First-principles data

omega-phase Ti, (10-11) surface, 6.8 Å slab by r2SCAN+rVV10 => surface energy 2.41 J/m2 [experimental value: Ti (P63/mmc): mean surface energy 1.7 J/m²]
LaTaO4 in I41/a, (001) surface, 8.6 Å film by PET-OMAD-S (machine-learned potential) => surface energy 0.41 J/m2
Hf4 In1 Sn1 in P4/mcc, tetragonal, (101) surface, 8.6 Å slab by PBEsol => surface energy 1.62 J/m2
Au3 V1 in P4/nmm, tetragonal, (001) surface, 13.3 Å slab by r2SCAN+SOC (remark: doubtful: it includes the strain energy of another functional's geometry) => surface energy 1.23 J/m2
MnP-type WP, (110) surface, 4.2 Å slab by PBEsol => surface energy 2.40 J/m2
Sb1 Sc2 in P4/nmm, tetragonal, (101) surface, 3.7 Å slab by LDA (remark: doubtful: it includes the strain energy of another functional's geometry) => surface energy 1.58 J/m2
Au2 Ca1 Mg1 in R-3m, rhombohedral, (11-20) surface, 11.6 Å slab by HSE06 (remark: doubtful: it includes the strain energy of another functional's geometry) => surface energy 0.82 J/m2
Y5Ru4Ni in P4/mmm, (101) surface, 13.2 Å film by r2SCAN+rVV10 => surface energy 2.17 J/m2
alpha-cristobalite GeO2, (100) surface, 12.5 Å slab by HSE06 => surface energy 0.59 J/m2
Mg3 N2 in P6_3/mmc, hexagonal, (10-10) surface, 6.0 Å slab by PBEsol => surface energy 1.31 J/m2
Ho1 Sb1 in Fm-3m, cubic, (110) surface, 4.3 Å slab by PBEsol => surface energy 0.64 J/m2
Ga1 H1 Si1 Sr1 in P3m1, trigonal, (11-20) surface, 6.2 Å slab by LDA (remark: doubtful: it includes the strain energy of another functional's geometry) => surface energy 1.07 J/m2
Co1 Ir1 in Pnma, orthorhombic, (001) surface, 10.3 Å slab by PBEsol => surface energy 3.27 J/m2
Nb1 Sb1 Si1 in P4/nmm, tetragonal, (100) surface, 3.6 Å slab by HSE06 (remark: doubtful: it includes the strain energy of another functional's geometry) => surface energy 1.78 J/m2
C1 Ga1 Ti3 in P4/mbm, tetragonal, (101) surface, 11.8 Å slab by HSE06 (remark: doubtful: it includes the strain energy of another functional's geometry) => surface energy 2.67 J/m2
KTlCu2Cl4 in I222, (010) surface, 11.0 Å film by PBEsol => surface energy 0.16 J/m2